Computed values

crystal  symmetry  system  experiment  functional  remark  result
Na3ZnYSe4  #215  -  -  PET-OMat-S (machine-learned potential)  -  enthalpy of formation -0.98 eV/atom
ordered W0.75Mo0.25Se1.5Te0.5  #6  -1.6% biaxial strain parallel to (001)  -  PBE  doubtful  electron effective mass 0.42 m₀
ordered SrI0.25Cl1.75  #6  -  -  LDA  -  enthalpy of formation -2.66 eV/atom
WP2  Cmc21  +2.4% uniaxial strain along [100], other dimensions held  -  PBE  -  DOS near EF (about ±0.2 eV) 0.189 states/eV per atom
Ag11CuSn4  Fmm2  +3% biaxial strain in the (010) plane  -  r2SCAN+SOC  -  DOS near EF (about ±0.4 eV) 0.257 states/eV per atom
3C-SiC  -  under +3.6% shear between [001] and [110]  unstrained SiC (3C, F-43m): electron mass = 0.32 m_e (conductivity)  PBEsol  doubtful  electron effective mass 0.29 m₀
Ba3ZrHf2O9  P4/mmm  +1.5% uniaxial strain along [001]  -  LDA  doubtful  hole eff. mass (directional harmonic avg.) 1.206 m₀
Ti2TaCo3  #8  -  -  LDA  doubtful: it includes the strain energy of another functional's geometry  enthalpy of formation -0.23 eV/atom
Cu2ScGaO4  #164  -  -  WC  -  electron effective mass 0.47 m₀
TiS2  P-3m1  -1.2% biaxial strain in the (0001) plane  -  GFN1-xTB (tight binding)  doubtful: it relaxed to a cell whose proportions differ from the given one's by over 8%; without LO-TO splitting  highest optical phonon frequency at Γ 316 cm^-1
θ-TaN  #187  +0.5% biaxial strain parallel to (0001)  -  PBE  without LO-TO splitting  highest optical phonon frequency at Γ 525 cm^-1
LiV2O4  #11  -4.5% uniaxial strain parallel to [001]  -  PBEsol  -  DOS near EF (about ±0.4 eV) 0.522 states/eV per atom; spin polarization near the Fermi level 87.07 %; maximum atom-resolved spin moment 1.241 μ_B
Ba4Co6SeO16  #42  -  -  PBE+U  -  enthalpy of formation -1.94 eV/atom
ordered Hf0.5Zr0.5  #221  -  -  PBE  -  enthalpy of formation 0.13 eV/atom
MnFe3N  Pm-3m  -  -  revPBE  -  net magnetization 1.96 μB per atom
Au2CuSn3  P63/mcm  -  -  PET-MAD-S 1.6 (machine-learned potential)  -  enthalpy of formation -0.06 eV/atom